We ran transition-state theory on rev-vdW-DF2//r²SCAN+rVV10 on the reaction AsH3(g) → AsH2* + H* (dissociative adsorption) at the two atoms of one dimer (bare Si and bare Si) on clean Si(001)-(2×1) with one Sb atom in the nearest equivalent top-layer site not bonded to the reaction site (in-plane supercell area 2.36 nm²) (remark: r2SCAN+rVV10 missed its lab check on barriers) and found that its log10 of the rate of crossing the barrier in s⁻¹ (from the gas at 1 Torr, per free site, 400 °C) is 4.0, its log10 of the rate of crossing the barrier in s⁻¹ (from the gas at 1 Torr, per free site, 600 °C) is 3.7, its log10 of the rate of crossing the barrier in s⁻¹ (from the gas at 1 Torr, per free site, 800 °C) is 3.5, its log10 of the rate of crossing the barrier in s⁻¹ (from the gas at 1 Torr, per free site, 1000 °C) is 3.5, its log10 of the rate constant of crossing the barrier in s⁻¹ (from the adsorbed state, 400 °C) is 9.2 and its log10 of the rate constant of crossing the barrier in s⁻¹ (from the adsorbed state, 600 °C) is 10.0.
We ran ωB97M-V//r²SCAN+rVV10 on the ligand transfer O* + TiF4 → O-TiF3* + F*, which hands F to a top Zn atom (originally bonded to 3 O) on clean (101̄0) facet of wurtzite-structure ZnO (1.34 nm² slab cell) (remark: not checked against measurements; the ligand ends on another atom) and found that its reaction energy (from the separated reactants to the product) is -2.50 eV.